{"compound": "LaAgGa₆", "space_group": "P4/mmm, tetragonal", "method": "r²SCAN", "lattice constant a [Å]": 4.542, "lattice constant c [Å]": 7.663, "density [g/cm³]": 6.986, "mean distance to the nearest neighbour [Å]": 2.660}
{"compound": "SrRhIrGe₂", "space_group": "I4̄m2, tetragonal", "method": "PBEsol", "elastic constant C33 [GPa]": 134.0, "elastic constant C44 [GPa]": 67.54, "Drude plasma energy (mean over directions) [eV]": 3.959, "Drude plasma energy (in the basal plane) [eV]": 3.372, "Drude plasma energy (along c) [eV]": 4.928, "resistivity times mean free path, ρλ (mean over directions) [10⁻¹⁶ Ω m²]": 21.30}
{"compound": "SrBaSeTe", "space_group": "R3m", "method": "PBEsol", "mean electron effective mass [electron masses]": 0.36}
{"compound": "TaTiB₄", "space_group": "P6/mmm, hexagonal", "method": "r²SCAN", "density of states within about 0.2 eV of the Fermi level [states/eV per atom]": 0.224, "Drude plasma energy (mean over directions) [eV]": 7.123, "Drude plasma energy (in the basal plane) [eV]": 7.102, "Drude plasma energy (along c) [eV]": 7.164, "resistivity times mean free path, ρλ (mean over directions) [10⁻¹⁶ Ω m²]": 8.570, "resistivity times mean free path, ρλ (in the basal plane) [10⁻¹⁶ Ω m²]": 8.663}
{"compound": "Ag₂ZnBr₄", "space_group": "I4̄, tetragonal", "method": "HISS+SOC", "elastic constant C13 [GPa]": 7.90, "elastic constant C33 [GPa]": 12.32, "elastic constant C44 [GPa]": 6.15, "Poisson's ratio (Hill average)": 0.298, "longitudinal speed of sound in a polycrystal [km/s]": 1.979, "transverse speed of sound in a polycrystal [km/s]": 1.062}
{"compound": "GeSi₇", "space_group": "P3m1, trigonal", "method": "r2SCANh", "calculated band gap [eV]": 1.04}
{"compound": "Hf₃Sn", "space_group": "Pm3̄n, cubic", "method": "PET-OMat-S (machine-learned potential)", "volume [Å³ per atom]": 21.8}
{"compound": "GaAlB2N4", "space_group": "Amm2", "method": "PET-OMat-S (machine-learned potential)", "formation energy [eV per atom]": -0.78}
{"compound": "V₃Pt₅", "space_group": "Amm2, orthorhombic", "method": "HSE06", "volume [Å³ per atom]": 14.2}
{"compound": "AgCu₂Zn₄", "space_group": "I4/mmm, tetragonal", "method": "PET-OMAD-S (machine-learned potential)", "elastic constant C44 [GPa]": 18.52, "Poisson's ratio (Hill average)": 0.382}
{"compound": "Ag₅AuCu₂", "space_group": "I4/mmm, tetragonal", "method": "HSE06", "calculated band gap [eV]": 0.00}
{"compound": "Ag₂Cu₃Ge", "space_group": "R3̄m, rhombohedral", "method": "PET-OMat-S (machine-learned potential)", "bulk modulus [GPa]": 105}
{"compound": "Ra₂SrBr₆", "space_group": "P6̄2m, hexagonal", "system": "at the lattice parameters of Ba₂SrBr₆", "method": "PBE0", "calculated smallest direct gap [eV]": 5.510}
{"compound": "Y₂ScInO", "space_group": "P4/mmm, tetragonal", "method": "r2SCAN+rVV10", "volume [Å³ per atom]": 20.2}
{"compound": "VRh₂Ni", "space_group": "P4/mmm, tetragonal", "method": "PBEsol", "lowest optical phonon at the zone centre (negative if imaginary) [cm⁻¹]": 135.5}
{"compound": "IrPt2", "space_group": "P-3m1", "method": "r²SCAN", "density of states within about 0.2 eV of the Fermi level [states/eV per atom]": 1.468, "mean Fermi velocity [10⁵ m/s]": 4.108, "Drude plasma energy (mean over directions) [eV]": 7.888, "Drude plasma energy (in the basal plane) [eV]": 7.994, "Drude plasma energy (along c) [eV]": 7.673, "resistivity times mean free path, ρλ (mean over directions) [10⁻¹⁶ Ω m²]": 4.466}